Computed values

compound, symmetry, functional, average interband ε₂ between 800 and 2500 nm
monoclinic Au₆Mg₅Ca, "P2/m, no. 10", DFT-r2SCAN, 44
orthorhombic Ru₃Ti₂Si, "Cmmm, no. 65", DFT-r2SCAN, 13
rhombohedral Ir₃TaLa₂, "R3̄m, no. 166", DFT-r2SCAN, 27
tetragonal Bi₄NiLa₂, "P4̄m2, no. 115", r²SCAN+rVV10, 29
tetragonal ordered W₀.₄Mo₀.₆, "I4/mmm, no. 139", DFT-r2SCAN, 20
monoclinic Au₈Pd₂Sc, "C2/m, no. 12", DFT-r2SCAN, 41
V5W6Mo, Immm, DFT-r2SCAN, 32
orthorhombic Mn₃CP, "Cmcm, no. 63", DFT-r2SCAN, 36
hexagonal ZnScSi, "P6₃/mmc, no. 194", DFT-r2SCAN, 32
orthorhombic PdCa₄Ge₃, "Pmm2, no. 25", DFT-r2SCAN, 14
monoclinic Zn₂Au₆Ge, "C2/m, no. 12", DFT-r2SCAN, 61
tetragonal In₂AgCuPd₂Zr₂, "P4̄m2, no. 115", DFT-r2SCAN, 27
rhombohedral Zr₂MgC, "R3̄m, no. 166", DFT-r2SCAN, 29
La2Y2Si2O, I4/mmm, DFT-r2SCAN, 18
orthorhombic CuTi₂Si₄, "Cmcm, no. 63", DFT-r2SCAN, 35
orthorhombic In₃Zr₂Hf, "Cmmm, no. 65", DFT-r2SCAN, 18
Zr2Pd2AgAuIn2, P-4m2, DFT-r2SCAN, 25
trigonal AlMo₂, "P3̄m1, no. 164", DFT-r2SCAN, 21
hexagonal Zn₆Sc₂Ge₃, "P6̄2m, no. 189", DFT-r2SCAN, 24
trigonal Rh₂HfP₂, "P3̄m1, no. 164", DFT-r2SCAN, 26
monoclinic ScCuTlS₃, "P2₁/m, no. 11", DFT-r2SCAN, 4.5
hexagonal GaNbPt₂, "P6₃/mmc, no. 194", DFT-r2SCAN, 16
tetragonal Bi₄GaPd₁₅, "P4/mmm, no. 123", DFT-r2SCAN, 32
NdIrGe, Pnma, DFT-r2SCAN, 41